| Formula | Space group | System | Method | Remark | Substitution energy E_sub [eV] |
|---|---|---|---|---|---|
| ZrCuAl2 | P4/mmm | Ga substituting for Al, 1 in 16 | LDA | doubtful: it includes the strain energy of another functional's geometry | -0.10 |
| intermetallic MgPtCu4 | F-43m | Ag replacing Mg (Ag_Mg), 1 in 4 | rev-vdW-DF2 | doubtful: it includes the strain energy of another functional's geometry | 1.22 |
| titanium nickel germanide (Ti4Ni7Ge6) | Im-3m | Zn replacing Ni (Zn_Ni) (6-fold site), 1 in 14 | HSE06 | doubtful: it includes the strain energy of another functional's geometry | 1.76 |
| zirconium titanium nitride (Zr4Ti3N7) | P-1 | Mo replacing Ti (Mo_Ti) (site 2 of 2), 1 in 6 | HSE06 | - | 2.87 |
| gallium iodide (GaI2) | C2 | Br replacing I (Br_I) (site 2 of 2), 1 in 16 | HSE06 | - | -0.43 |
| AgAlTe2 | I-42d | Rh substituting for Al, 1 in 8 | PBEsol | doubtful: the cell isn't fully relaxed | 2.13 |
| magnesium zinc sulfide (Mg2Zn5S7) | R3m | Li replacing Zn (Li_Zn) (site 5 of 5), 1 in 15 | HSE06 | doubtful: it includes the strain energy of another functional's geometry | 1.27 |
| intermetallic ZnIn2 | Fm-3m | Tl replacing In (Tl_In), 1 in 16 | r²SCAN+SOC | - | 0.31 |